Within HSE06, a (10-10) slab of In3Cu2RhMg3 (about 13 Å thick (on the ordered crystal's own axes), with Cd for the outermost In) is found to have a workfunction of 4.0 eV.
The neutral Au vacancy (site 3 of 3) in Au3Pd (space group No. 25) (32-atom cell) was studied in LDA, where its density of states within about 0.4 eV of the Fermi energy equals 0.404 states/eV per atom.
the ordered Hg0.6Zn0.4Te (100) surface (space group No. 44) (8.9 Å film) was studied in LDA, where its calculated minimum direct band gap equals 0.849 eV.
Zn2Ge2AsSb3 (space group No. 5) was studied in rSCAN (remark: doubtful: it includes the strain energy of another functional's geometry), where its E_form equals -0.1 eV per atom.
Ta incorporated on the Ni sublattice in BaNiO3 (barium nickelate) (space group No. 186) (1 in 6) was studied in PBE0, where its calculated gap between the highest occupied and lowest unoccupied levels equals 2.306 eV, its total spin magnetic moment of the cell equals 1 μB and its maximum atom-resolved spin moment equals 0.865 μB.
The (11-20) surface of YSc2Pd4Zn (space group R-3m) (11.4 Å film) was studied in HISS, where its workfunction equals 3.6 eV.
Within SG4, a neutral Ti-on-Al antisite in TiNb5Al2C4 (space group P-3m1) (48-atom cell) is found to have a density of states within about 0.4 eV of the Fermi energy of 0.354 states/eV per atom.
B incorporated on the Ge sublattice (site 2 of 2) in SiGe2N4 (space group No. 11) (1 in 8) was studied in TPSS (remark: doubtful: the moment doesn't fit the electron count, so bands are partly filled on this k-mesh), where its total spin magnetic moment of the cell equals 0.557 μB and its maximum atom-resolved spin moment equals 0.233 μB.
Within LDA, Zr substituting for Mg in AlB2-type MgB2 (space group P6/mmm) (4.17% Zr) is found to have a density of states within about 0.4 eV of the Fermi energy of 0.214 states/eV per atom.
Within r2SCAN+rVV10, the neutral Co vacancy (site 1 of 2) in Co3RuSi8 (space group No. 69) (24-atom cell, from the pure elements) (remark: doubtful: it includes the strain energy of another functional's geometry) is found to have a defect formation enthalpy ΔHf of 2.0 eV.
Within r2SCAN+D3(BJ), the ZnPdF6 (11-20) surface (space group No. 148) (12.5 Å film) is found to have a calculated minimum direct band gap of 1.202 eV.
Within r2SCAN+D3(BJ), HfTi2Te5Se (space group Cc) is found to have a mean atomic volume of 28 A^3/atom.
Bi incorporated on the Se sublattice in In2AgPSe2 (space group No. 119) (1 in 10) was studied in HSE06, where its calculated largest eigenvalue gap in the neighborhood of the Fermi level equals 0.515 eV, its calculated gap between the highest occupied and lowest unoccupied levels equals 0.515 eV, its total spin magnetic moment of the cell equals 1 μB and its maximum atom-resolved spin moment equals 0.316 μB.
Within r2SCAN+rVV10, the Al5AgCo4 (110) surface (space group No. 123) (4.0 Å film) is found to have a density of states within about 0.2 eV of the Fermi energy of 0.964 states/eV per atom.
Hg4CdSeTe4 (space group No. 1) was studied in PBEsol, where its mixing energy relative to Cd5SeTe4 and Hg5SeTe4 in the I-4 structure equals 1.366 meV atom⁻¹.
The neutral Cu vacancy in Zn3Cu2Ca (space group No. 191) (36-atom cell) was studied in r²SCAN, where its mean radial displacement of the defect's first coordination shell (positive outward) equals -0.023 Å and its largest displacement magnitude among host-lattice atoms equals 0.100 Å.
Within PBEsol, the neutral Sr vacancy (site 1 of 2) in Cu2FeSr3O9 (space group No. 147) (45-atom cell, from the pure elements) is found to have a defect formation enthalpy ΔHf of 9.2 eV.
Neutral interstitial O in Ga7Zn5La (space group No. 5) (26-atom cell, from the pure elements) was studied in PBEsol, where its defect formation enthalpy ΔHf equals -2.1 eV.
Within HSE06, the InCaClBr2 (110) surface (space group No. 63) (12.2 Å film) is found to have a γ_surf of 0.2 J/m^2.
ordered Mg0.5Cd0.5S (space group No. 8) was studied in HSE06, where its calculated E_gap equals 3.2 eV.
the SnCu3 (11-20) surface (space group No. 194) (5.5 Å film) was studied in r2SCAN+SOC (remark: doubtful), where its workfunction equals 4.3 eV.
Within WC, the neutral Al vacancy (site 3 of 3) in Al4Pd3Y2Mg (space group No. 115) (30-atom cell) is found to have a density of states within about 0.4 eV of the Fermi energy of 0.599 states/eV per atom.
Within PBEsol, the (100) surface of Mn4CuO8 (space group C2/m) (11.3 Å film) is found to have a workfunction of 4.3 eV.
Sn2RuLa5 (space group No. 55) was studied in r²SCAN, where its calculated E_gap equals 0.0 eV.